Simulation summary

MACE-MPA-0 (machine-learned potential) predicts that tetragonal MnPd₂Pt₉ (space group P4/mmm) has a V/N of 15.4 Å³/atom.
PET-OMat-S (machine-learned potential) predicts that rhombohedral Ga₃AlBSb₅ (space group R3m) (biaxial ε∥ = +3%, (0001) plane) has a V/N of 29.0 Å³/atom.
HSE06 gives trigonal Zr₂Ni₁₂Si₇ (space group P3̄) a V/N of 12.1 Å³/atom.
PET-OMAD-S (machine-learned potential) predicts that trigonal NaCu₂LaP₂ (space group P3̄m1) has a V/N of 18.6 Å³/atom.
LDA gives tetragonal TiPt₂Ni (space group I4/mmm) a V/N of 13.4 Å³/atom.
HSE06 predicts that Cr7Sn (space group Pm-3) has a V/N of 12.4 Å³/atom.
MS0 predicts that cubic RhRu₇ (space group Fm3̄m) has a V/N of 13.4 Å³/atom.
SevenNet-l3i5+D3(BJ) (machine-learned potential) gives monoclinic NbOBrI₂ (space group C2/m) (pressure: 1 GPa) a V/N of 27.5 Å³/atom.